IrCu3 (space group P4/nmm) / r2SCAN meta-GGA / volume 12.2 A^3/atom
Sn7GeW8O33 (space group P1, No. 1) / r²SCAN+U / enthalpy of formation -1.96 eV per atom
MnAl (space group C2/m), (001) surface / r2SCAN meta-GGA / surface energy γ 1.69 J/m²
Cs2Ir2P2Cl (space group I4/mmm) / r²SCAN+rVV10 / elastic shear modulus 37 GPa / modulus of elasticity 90 GPa
LaHfN2 (space group R-3m, No. 166) / r2SCAN meta-GGA / volume 14.3 A^3/atom
Th2Ta4Al7 (space group R-3m), (0001) surface, slab: large / r2SCAN meta-GGA / meta-GGA (r2SCAN) adsorption energy for *H -0.39 eV
Cs2GaTaSe4S (space group C2, No. 5), elements: metals / r²SCAN+rVV10 / minimum swap energy ΔE_swap over pairs of unlike atoms 1.65 eV
CrB-type ThRu / the RPA on formation and cohesion (on r²SCAN's orbitals) / formation energy from exact exchange plus RPA correlation (EXX+RPA) -0.35 eV per atom [experiment: formation enthalpy -121.8 kJ/mol (orthorhombic, 298 K)]